DFT-r2SCAN predicts that neutral antisite Mg on the Hf sublattice in tetragonal Pd9Hf2Mg (#123) (24-atom cell, from the pure elements) has a formation energy of 1.89 eV.